Simulation summary

(100) La2Mo2O7 surface (space group Pnnm), outermost layer La, subsurface O and, on the other side, outermost layer O, subsurface O; r2SCAN meta-GGA; average surface energy: 1.91 J m⁻²; azimuthally averaged mean surface stress (tensile > 0): 0.0 N/m
(111) C15 HfNi2 surface (space group Fd-3m), outermost layer Hf, subsurface Ni and, on the other side, outermost layer 3 Ni, subsurface Hf; r2SCAN meta-GGA; average surface energy: 2.34 J m⁻²; azimuthally averaged mean surface stress (tensile > 0): 1.6 N/m
ThRu2 (space group Fd-3m), (111) surface, ending in half a plane of Th over Ru and, on the other side, ending in half a plane of Th over 3 Ru; r2SCAN meta-GGA; average surface energy: 1.83 J m⁻²; azimuthally averaged mean surface stress (tensile > 0): 2.7 N/m
Sr3AuSn3 (space group C2/m), (001) surface, ending in SrAu over Sn and, on the other side, ending in SrSn over SrSn, SrSn and SrSn; r2SCAN meta-GGA; average surface energy: 0.57 J m⁻²; azimuthally averaged mean surface stress (tensile > 0): 0.6 N/m
(001) Cu2CdIn2Se5 surface (space group Cm), outermost layer a half-occupied layer of Cu, subsurface Se; r2SCAN+rVV10; average surface energy: 0.64 J m⁻²; azimuthally averaged mean surface stress (tensile > 0): 0.4 N/m
(100) EuCu2Sn2 surface (space group C2/m), outermost layer Sn, subsurface Cu and, on the other side, outermost layer Eu, subsurface Sn; r2SCAN meta-GGA; average surface energy: 0.91 J m⁻²; azimuthally averaged mean surface stress (tensile > 0): -0.1 N/m
(21-30) ordered Mg0.125Zn0.875O surface (space group P3m1), outermost layer a half-occupied layer of Zn2O2, subsurface a half-occupied layer of Zn2O2, a half-occupied layer of Zn2O2, MgO (out of MgZnO2) and Zn2O2 and, on the other side, outermost layer ZnO (out of MgZnO2), subsurface a half-occupied layer of Zn2O2, a half-occupied layer of Zn2O2, a half-occupied layer of Zn2O2 and MgZnO2; r2SCAN meta-GGA; average surface energy: 1.23 J m⁻²; filled surface-state level above Ev: 0.16 eV; azimuthally averaged mean surface stress (tensile > 0): -0.9 N/m
(001) SmRh2B2C surface (space group I4/mmm), outermost layer SmC, subsurface B and, on the other side, outermost layer B, subsurface 2 Rh; r2SCAN meta-GGA; average surface energy: 1.99 J m⁻²; azimuthally averaged mean surface stress (tensile > 0): 1.4 N/m
(112) LaRhAs surface (space group I4_1md), outermost layer Rh, subsurface La and, on the other side, outermost layer As, subsurface La; r2SCAN meta-GGA; average surface energy: 0.99 J m⁻²; azimuthally averaged mean surface stress (tensile > 0): 1.0 N/m
C40 VSi2 (space group P6222), (10-11) surface, ending in Si over VSi and, on the other side, ending in 2 Si over Si; r2SCAN meta-GGA; average surface energy: 2.30 J m⁻²; azimuthally averaged mean surface stress (tensile > 0): 1.9 N/m
(100) CoIr3 surface (space group C2/m), outermost layer CoIr, subsurface 2 Ir and, on the other side, outermost layer 2 Ir, subsurface CoIr; r2SCAN meta-GGA; average surface energy: 2.46 J m⁻²; azimuthally averaged mean surface stress (tensile > 0): 3.6 N/m
(0001) Zr6RhBi2 surface (space group P-62m), outermost layer Zr3Rh, subsurface Zr3Bi2 and, on the other side, outermost layer Zr3Bi2, subsurface Zr3Rh; r2SCAN meta-GGA; average surface energy: 1.60 J m⁻²; azimuthally averaged mean surface stress (tensile > 0): 0.8 N/m